Calculated properties

compound & system & method & remark & result \\
\hline
gallium zinc oxide (amorphous, 1 Ga per 1 Zn) & O atom (bonded to 2 Ga and 1 Zn; 2.45 Å from the defect) at interstitial H (charge -1; as a hydroxyl; nearest metals Zn at 2.4 Å, Ga at 2.4 Å, Zn at 2.4 Å, Zn at 2.6 Å and Ga at 3.2 Å) & HSE06 on r2SCAN geometries & such values missed their lab check; a learned potential made the glass; metals trap two of the electrons; includes a lasting rearrangement of the glass & ¹⁷O quadrupolar coupling constant C_Q -4.53 MHz \\
gallium zinc oxide (amorphous, 1 Ga per 2 Zn) & O atom (bonded to 2 Ga and 1 Zn; 3.54 Å from the defect) at interstitial H (charge -1; as a hydroxyl; nearest metals Zn at 2.4 Å, Zn at 2.4 Å, Zn at 2.7 Å, Zn at 2.9 Å and Ga at 3.3 Å) & LAK on r2SCAN geometries & such values missed their lab check; a learned potential made the glass; metals trap two of the electrons, and in HSE06 such forms are almost never as stable as charge +1; includes a lasting rearrangement of the glass & ¹⁷O quadrupolar coupling constant C_Q 5.08 MHz \\
indium gallium oxide (amorphous, 3 In per 1 Ga) & O atom (bonded to 2 In and 1 Ga; 2.80 Å from the defect) at interstitial H (charge -1; as H on metal; nearest metals Ga at 1.7 Å, In at 2.3 Å, Ga at 2.9 Å, Ga at 3.2 Å and In at 3.3 Å) & LAK on r2SCAN geometries & such values missed their lab check; a learned potential made the glass; usually not the lowest form at this charge & ¹⁷O quadrupolar coupling constant C_Q 5.23 MHz \\
amorphous In-Ga-Zn-O (In:Ga:Zn = 1:2:1) & O atom (bonded to 1 In, 1 Ga and 1 Zn; 2.67 Å from the defect) at an O vacancy (charge 0; the missing O was bonded to 1 In and 2 Ga; nearest metals Ga at 1.6 Å, In at 1.9 Å, Ga at 2.4 Å, Zn at 2.8 Å and In at 3.6 Å) & r2SCAN & such values missed their lab check; a learned potential made the glass & ¹⁷O quadrupolar coupling constant C_Q 2.86 MHz; η_Q 0.79 \\
amorphous In-Ga-Zn-O (In:Ga:Zn = 3:1:2) & O atom (bonded to 2 In and 1 Ga; 3.48 Å from the defect) at interstitial H (charge +1; as a hydroxyl; nearest metals Zn at 2.3 Å, Zn at 2.5 Å, Zn at 2.8 Å, Ga at 3.1 Å and Zn at 3.1 Å) & r2SCAN & such values missed their lab check; a learned potential made the glass & ¹⁷O quadrupolar coupling constant C_Q 3.38 MHz; η_Q 0.30 \\
gallium zinc oxide (amorphous, 2 Ga per 1 Zn) & O atom (bonded to 1 Ga and 2 Zn; 3.45 Å from the defect) at an O vacancy (charge 0; the missing O was bonded to 2 Ga and 1 Zn; nearest metals Ga at 1.5 Å, Ga at 1.6 Å, Zn at 2.4 Å, Zn at 3.1 Å and Ga at 3.2 Å) & HSE06 on r2SCAN geometries & such values missed their lab check; a learned potential made the glass & ¹⁷O quadrupolar coupling constant C_Q 4.49 MHz \\
amorphous In-Ga-Zn-O (In:Ga:Zn = 2:1:2) & O atom (bonded to 3 In and 1 Ga; to 2 In and 1 Ga without the defect; 3.21 Å from the defect) at an O vacancy (charge 0; the missing O was bonded to 2 In, 1 Ga and 1 Zn; nearest metals Zn at 1.5 Å, Ga at 1.6 Å, In at 2.7 Å, In at 2.7 Å and Zn at 3.2 Å) & HSE06 on r2SCAN geometries & such values missed their lab check; a learned potential made the glass & ¹⁷O quadrupolar coupling constant C_Q 3.32 MHz \\
amorphous In-Ga-Zn-O (In:Ga:Zn = 1:1:4) & O atom (bonded to 2 In and 2 Zn; 3.31 Å from the defect) at an O vacancy holding two H (charge +2; as one H on metal and a hydroxyl; the missing O was bonded to 2 In and 2 Zn; nearest metals In at 1.9 Å, Zn at 2.1 Å, Zn at 2.2 Å, Ga at 3.1 Å and In at 3.2 Å) & HSE06 on r2SCAN geometries & such values missed their lab check; a learned potential made the glass & ¹⁷O quadrupolar coupling constant C_Q -2.27 MHz \\
amorphous In-Ga-Zn-O (In:Ga:Zn = 4:1:1) & O atom (bonded to 2 In and 1 Ga; to 2 In, 1 Ga and 1 Zn without the defect; 2.37 Å from the defect) at an O vacancy (charge +2; the missing O was bonded to 4 In; nearest metals In at 2.2 Å, In at 2.4 Å, In at 2.5 Å, In at 2.7 Å and In at 3.6 Å) & HSE06 on r2SCAN geometries & such values missed their lab check; a learned potential made the glass & ¹⁷O quadrupolar coupling constant C_Q 5.32 MHz \\
amorphous In-Ga-Zn-O (In:Ga:Zn = 2:1:3) & O atom (bonded to 1 In, 1 Ga and 1 Zn; to 1 In, 1 Ga and 2 Zn without the defect; 2.63 Å from the defect) at an O vacancy holding one H (charge +1; as H on metal; the missing O was bonded to 2 In, 1 Ga and 1 Zn; nearest metals Ga at 1.7 Å, In at 2.2 Å, In at 2.5 Å, Zn at 2.5 Å and Ga at 3.2 Å) & HSE06 on r2SCAN geometries & such values missed their lab check; a learned potential made the glass & ¹⁷O quadrupolar coupling constant C_Q 5.44 MHz \\
indium gallium oxide (amorphous, 1 In per 5 Ga) & O atom (bonded to 1 In and 2 Ga; 3.34 Å from the defect) at an O vacancy (charge 0; the missing O was bonded to 3 Ga; nearest metals Ga at 1.5 Å, Ga at 1.8 Å, Ga at 2.4 Å, Ga at 2.9 Å and In at 3.6 Å) & HSE06 on r2SCAN geometries & such values missed their lab check; a learned potential made the glass & ¹⁷O quadrupolar coupling constant C_Q 5.31 MHz \\
amorphous In-Ga-Zn-O (In:Ga:Zn = 2:3:1) & O atom (bonded to 1 In and 2 Ga at 1.83 to 2.18 Å) (the lower in coupling of 2 such), pristine, quenched model 7 & HSE06 on r2SCAN geometries & such values missed their lab check; a learned potential made the glass & ¹⁷O quadrupolar coupling constant C_Q 3.21 MHz \\
amorphous In-Ga-Zn oxide (In:Ga:Zn = 3:1:1) & O atom (bonded to 3 In and 1 Ga; to 2 In and 1 Ga without the defect; 2.93 Å from the defect) at an O vacancy holding one H (charge +1; as H on metal; the missing O was bonded to 2 In, 1 Ga and 1 Zn; nearest metals Ga at 1.7 Å, In at 2.2 Å, In at 2.3 Å, Zn at 2.7 Å and Ga at 3.2 Å) & r2SCAN & such values missed their lab check; a learned potential made the glass; includes a lasting rearrangement of the glass & ¹⁷O quadrupolar coupling constant C_Q 3.50 MHz; η_Q 0.40 \\
amorphous In-Ga-Zn-O (In:Ga:Zn = 1:3:2) & O atom (bonded to 1 In, 1 Ga and 1 Zn; 3.75 Å from the defect) at an O vacancy (charge +2; the missing O was bonded to 2 Ga and 1 Zn; nearest metals Ga at 1.9 Å, Zn at 2.1 Å, Ga at 2.6 Å, Ga at 3.2 Å and Zn at 3.3 Å) & LAK on r2SCAN geometries & such values missed their lab check; a learned potential made the glass & ¹⁷O quadrupolar coupling constant C_Q 3.49 MHz \\
gallium zinc oxide (amorphous, 5 Ga per 1 Zn) & O atom (bonded to 2 Ga and 1 Zn; 2.98 Å from the defect) at interstitial H (charge +1; as a hydroxyl; nearest metals Ga at 2.4 Å, Zn at 2.5 Å, Ga at 3.0 Å, Ga at 3.1 Å and Ga at 3.2 Å) & HSE06 on r2SCAN geometries & such values missed their lab check; a learned potential made the glass & ¹⁷O quadrupolar coupling constant C_Q 5.77 MHz \\
indium gallium oxide (amorphous, 1 In per 1 Ga) & O atom (bonded to 2 In and 1 Ga; 3.06 Å from the defect) at interstitial H (charge +1; as a hydroxyl; nearest metals In at 2.5 Å, Ga at 2.7 Å, In at 2.7 Å, In at 2.8 Å and Ga at 2.9 Å) & HSE06 on r2SCAN geometries & such values missed their lab check; a learned potential made the glass & ¹⁷O quadrupolar coupling constant C_Q 5.00 MHz \\
indium zinc oxide (amorphous, 1 In per 3 Zn) & O atom (bonded to 1 In and 3 Zn; 3.16 Å from the defect) at an O vacancy (charge 0; the missing O was bonded to 1 In and 3 Zn; nearest metals Zn at 1.6 Å, Zn at 1.8 Å, Zn at 1.8 Å, In at 2.6 Å and Zn at 3.1 Å) & r2SCAN & such values missed their lab check; a learned potential made the glass & ¹⁷O quadrupolar coupling constant C_Q 4.05 MHz; η_Q 0.65 \\
Ga2O3 (amorphous) & O atom (neighbours Ga at 1.83 Å (which has 4 O), Ga at 1.94 Å (5 O), Ga at 2.09 Å (5 O); 1.63 Å from the defect) at an O vacancy (charge +2; the missing O was bonded to 3 Ga; nearest metals Ga at 1.9 Å, Ga at 1.9 Å, Ga at 2.0 Å, Ga at 3.1 Å and Ga at 3.2 Å) & LAK on r2SCAN geometries & such values missed their lab check; a learned potential made the glass & ¹⁷O quadrupolar coupling constant C_Q 4.63 MHz; η_Q 0.19 \\
indium zinc oxide (amorphous, 1 In per 2 Zn) & O atom (bonded to 1 In and 3 Zn; 3.84 Å from the defect) at an O vacancy (charge +2; the missing O was bonded to 1 In and 3 Zn; nearest metals Zn at 2.3 Å, In at 2.4 Å, Zn at 2.8 Å, Zn at 2.9 Å and Zn at 3.0 Å) & HSE06 on r2SCAN geometries & such values missed their lab check; a learned potential made the glass; the sign means little, as η is near 1 & ¹⁷O quadrupolar coupling constant C_Q -1.32 MHz \\
InGaZnO4 (amorphous, quench rate = 3 K/ps) & O atom (bonded to 1 In and 2 Ga; 2.71 Å from the defect) at an O vacancy holding one H (charge -1; as H on metal; the missing O was bonded to 2 In and 1 Zn; nearest metals In at 1.8 Å, In at 1.9 Å, Zn at 2.2 Å, Ga at 3.3 Å and Zn at 3.5 Å) & r2SCAN & such values missed their lab check; a learned potential made the glass; it may ionize in a larger cell; metals trap two of the electrons, and in HSE06 such forms are almost never as stable as charge +1 & ¹⁷O quadrupolar coupling constant C_Q 5.63 MHz; η_Q 0.36 \\
amorphous In-Ga-Zn-O (In:Ga:Zn = 5:1:3) & O atom (bonded to 2 In and 2 Zn; 2.53 Å from the defect) at interstitial H (charge -1; as H on metal; nearest metals Zn at 1.7 Å, In at 1.9 Å, Zn at 2.5 Å, Ga at 2.9 Å and In at 3.2 Å) & LAK on r2SCAN geometries & such values missed their lab check; a learned potential made the glass; usually not the lowest form at this charge & ¹⁷O quadrupolar coupling constant C_Q 3.67 MHz \\
amorphous In-Ga-Zn-O (In:Ga:Zn = 10:1:1) & O atom (bonded to 4 In; 2.56 Å from the defect) at interstitial H (charge -1; as H on metal; nearest metals Ga at 1.6 Å, In at 2.9 Å, In at 3.1 Å, Zn at 3.2 Å and In at 3.3 Å) & r2SCAN & such values missed their lab check; a learned potential made the glass; the structure isn't a minimum in HSE06; usually not the lowest form at this charge & ¹⁷O quadrupolar coupling constant C_Q -2.84 MHz; η_Q 0.43 \\
amorphous In-Ga-Zn-O (In:Ga:Zn = 1:4:1) & O atom (bonded to 1 In, 1 Ga and 1 Zn; to 1 In and 2 Ga without the defect; 3.16 Å from the defect) at interstitial H (charge -1; as a hydroxyl; nearest metals In at 2.4 Å, Ga at 2.5 Å, Ga at 2.7 Å, In at 2.8 Å and In at 2.8 Å) & r2SCAN & such values missed their lab check; a learned potential made the glass; metals trap two of the electrons, and in HSE06 such forms are almost never as stable as charge +1; includes a lasting rearrangement of the glass & ¹⁷O quadrupolar coupling constant C_Q 5.70 MHz; η_Q 0.21 \\
amorphous In-Ga oxide (In:Ga = 2:1) & O atom (bonded to 2 In and 1 Ga; 3.46 Å from the defect) at an O vacancy holding one H (charge -1; as H on metal; the missing O was bonded to 1 In and 2 Ga; nearest metals In at 1.5 Å, Ga at 2.1 Å, Ga at 2.1 Å, In at 3.2 Å and Ga at 3.4 Å) & HSE06 on r2SCAN geometries & such values missed their lab check; a learned potential made the glass; the structure isn't a minimum in HSE06; it may ionize in a larger cell; metals trap two of the electrons, and in HSE06 such forms are almost never as stable as charge +1 & ¹⁷O quadrupolar coupling constant C_Q 4.79 MHz \\